The (11-20) surface of InAlN2 (P3m1) (8.3 Å film) was studied in PBE, where its conduction band minimum below the vacuum level equals 4.06 eV.
Within HSE06@PBE, a (010)-oriented monoclinic ZrO2 surface (7.8-Å-thick slab) is found to have a conduction band minimum below the vacuum level of 1.33 eV. Measurements on ZrO2 (phase not stated) find an electron affinity of 2.07 eV.
Within HSE03, an ultrathin sheet of rhombohedral Tl2O (R-3m) (layer number N = 1) is found to have a conduction band minimum below the vacuum level of 3.82 eV.
Within PBE+D4, a (111)-oriented cubic SrCl2 surface (4.0-Å-thick slab) is found to have a conduction band minimum below the vacuum level of 2.24 eV.